First-principles data

1. bare Cu2O(111), surface Cu atom (bonded to O, and to N of the adsorbate; 0.4 Å below the adsorbate-free surface's top heavy atom) beside reacted SiH2(NEt2)2 (split into C8H21N2Si (on Cu and O) and H (on Cu)), coverage 0.81 per nm²: r2SCAN ΔSCF on r2SCAN+rVV10 geometries (remark: its lab check passed, but had no case like this; another termination may be more stable; the surface is metastable, as it has a lower form; includes a rearrangement of the slab; other products may be lower; less sure for a transition metal in a compound) XPS chemical shift of Cu 2p3/2 from the substrate component 0.66 eV, initial-state term of ΔEB(Cu 2p3/2) relative to the substrate line -0.02 eV, final-state contribution to the Cu 2p3/2 core-level shift relative to the substrate peak 0.68 eV